Simulation summary

LAK on r²SCAN geometries run on Ga-Zn-O in the amorphous phase (Ga:Zn at. ratio 5:1), Ga atom (bonded to 4 O; 2.59 Å from the defect) at an O vacancy (charge 0; the missing O was bonded to 3 Ga; nearest metals Ga at 1.4 Å, Ga at 1.6 Å, Ga at 2.6 Å, Ga at 3.3 Å and Ga at 3.3 Å) (remark: such values missed their lab check; a learned potential made the glass; includes a lasting rearrangement of the glass) finished: nuclear quadrupole coupling constant C_Q of ⁷¹Ga = 19.9 MHz
one-shot HSE06 on r²SCAN+rVV10 orbitals and geometries run on unsupported (011) nanosheet comprising 8 cationic layers of m-ZrO2 (P21/c), 2 N substituted for 3 O, 1× per 38 Å² surface cell on each side (remark: not checked against measurements) finished: IE shift vs. bare film (from bulk Ev, avg. of both faces) = -0.97 eV
rev-vdW-DF2 run on CO on O/Ir(211) at an O precoverage of 5.5 atoms/nm², supercell area of 1.09 nm² finished: shortest adsorbate-to-substrate C–Ir bond distance = 1.86 angstrom, C–O bond length in the adsorbate = 1.15 angstrom
HISS run on beta-silicon nitride in P63/m, Si_N–Mg_Si pair, N sublattice position coordinated by 3 Si atoms, mean separation 1.73 Å, total spin magnetization 1 μB (charge state 0), 0 μB (charge state -1), metastable state of the -1 defect (remark: such values missed their lab check) finished: vertical emission energy for radiative electron capture at charge state 0 = 1.27 eV, vertical optical ionization energy, electron to the conduction band, initial charge state -1 = 3.12 eV, vertical optical emission energy, defect to valence band, charge -1 before capture = 3.51 eV, vertical hole photoionization energy of the defect in charge state 0 = 5.35 eV
PBE0-D3(BJ)//ωB97X-D3(BJ) run on gaseous V(NtBu)H3, name: (tert-butylimido)trihydridovanadium (remark: not checked against measurements; lacks the spin-orbit correction) finished: adiabatic ionization potential with rearrangement of the cation = 6.13 eV
harmonic transition-state theory on optB88-vdW//rev-vdW-DF2 run on the reaction NiCl2* → NiCl* + Cl* on Ni/Si-terminated NiSi(111) precovered with 2.6 H per nm², 1.16 nm² cell (remark: the same calculation in rev-vdW-DF2 missed its lab check on clean surfaces' barriers; the layer rearranges into a higher form than its reference, and a lower one may exist; it may split as it lands) finished: log10 of the forward rate constant in s⁻¹ at 200 °C = 7.1, log10 of the forward rate constant in s⁻¹ at 300 °C = 8.1, log10 of the forward rate constant in s⁻¹ at 400 °C = 8.8
ωB97X-D3(BJ) run on the transition state of the gas-phase protolysis WO(NH2)2Cl2 + NH3 → WO(NH2)3Cl + HCl, singlet path finished: modulus of the imaginary frequency ω‡ = 314 cm^-1, Hirshfeld partial charge summed over the first reactant's atoms = -0.07 e
DFT-r2SCAN run on wurtzite gallium(III) nitride, F_i–P_N pair, charge -1, Cs symmetry, local vibrational mode: the highest of 9, mostly of atoms other than the defect's F (remark: the structure may be metastable in r2SCAN) finished: harm. freq. = 809 cm^-1
LC-ωPBE-D3(BJ)/SMD//B3LYP-D4 run on aqueous cleavage of the Si-Si bond of SiH2-SiH2 in the ring SiH2(SiH2)4 (a cluster model of amorphous silicon) by HF, with 3 extra water molecules treated explicitly, 1 mol L⁻¹ etchant, direct pathway involving no adduct (remark: this method missed its lab check) finished: G_rel of the reactant complex (RC) at 25 °C, with the infinitely separated reactants set to zero = 25.9 kJ/mol, Gibbs free energy of the transition state (Si–F formation, Si–Si cleavage and 4 H transfers) relative to the separated reactants at 25 °C = 118.1 kJ/mol, relative Gibbs energy of the post-reaction complex (25 °C, separated reactants as zero) = -46.1 kJ/mol
HSE06-D3(BJ)//r²SCAN+rVV10 with a ωB97M-V cluster correction run on H-terminated Ge(110) (one H per surface Ge atom), etch step (*Ge)(*GeH)2GeH + H2(g) → (*GeH)2GeH2 + *GeH (H2 breaking the Ge-Ge back bond), cell area 1.36 nm² (remark: not checked against measurements) finished: binding energy of the reactant to the surface (negative if bound) = -0.04 eV, energy of the product state with respect to the non-interacting reactants = 0.57 eV
PBEsol ΔSCF on r²SCAN+rVV10 geometries run on bare α-Al2O3(0001), surface Al atom (bonded to 3 O, and to N of the adsorbate; 0.4 Å above the adsorbate-free surface's top heavy atom; one of 3 alike) beside intact adsorbed Al(NMe2)3, coverage 0.73 per nm² (remark: its lab check passed, but had no case like this; partly dissociated, with a bond stretched by over 18%) finished: aluminum 2p3/2 core-electron binding energy shift (ΔCEBE) from the same level in the substrate = -0.23 eV
DFT-r2SCAN run on lithium fluoride in Fm-3m, under uniaxial tension along [110], all other stress components relaxed finished: true stress σ at a tensile strain of 1% = 1.47 GPa, true stress σ at a tensile strain of 2.5% = 3.46 GPa, true stress σ at a tensile strain of 5% = 6.22 GPa, true stress σ at a tensile strain of 7.5% = 8.53 GPa, true stress σ at a tensile strain of 10% = 10.3 GPa, true stress σ at a tensile strain of 12.5% = 11.8 GPa
DFT-r2SCAN run on β-gallia, diffusion of O-site S via O vacancies, path: the lowest for long-range travel along one line, charge 0 (remark: a rival form or path lies close; a doubtful electronic state; not checked against measurements) finished: migration barrier at a hydrostatic volumetric strain of -1.5% = 3.464 eV, migration barrier at a hydrostatic volumetric strain of +1.5% = 3.269 eV, migration energy at -2% biaxial strain in the (001) plane = 3.671 eV, migration energy at +2% biaxial strain in the (001) plane = 2.985 eV, Em under [100] uniaxial stress at -1% strain = 3.368 eV, Em under [100] uniaxial stress at +1% strain = 3.369 eV
rev-vdW-DF2 run on clean rutile GeO2(110), ordered monolayer of the sulfonic acid C6H6O3S (R-SO3H → RSO3* + H*, R = phenyl, H* on a surface anion), surface density 3.74 molecules per nm², 2 in each cell (remark: sensitive to the slab's thickness) finished: avg. no. of bonds to substrate = 1.5 per molecule, average O–Ge bond length (molecule–surface) = 2.00 angstrom
r²SCAN on HSE06 geometries run on α-quartz silicon dioxide in P3221, Re_Si, charge +2, spin 1/2, about C2 symmetry, nucleus: Re with 4 O at 1.77 Å, part of the defect and with the most spin (remark: transition-metal guests' couplings missed their lab check; the orbital term is left out, and may be large) finished: anisotropic ¹⁸⁷Re hyperfine constant b (A∥ = a + 2b) = 163 MHz
optB88-vdW//rev-vdW-DF2 run on elementary step MoOCl4* → MoCl4* + O* on tetragonal MoSi2(112) (Si termination) with N(CH3)2 pre-adsorbed at 3.2 per nm², supercell area of 1.24 nm² (remark: the same calculation in rev-vdW-DF2 missed its lab check on clean surfaces' barriers; only an estimate, as no saddle converged; the clean surface's value is doubtful; the top lies below the separated reactants or products) finished: transition-state destabilization relative to the clean surface, both energies referenced to the gas (positive = less stable) = 0.00 eV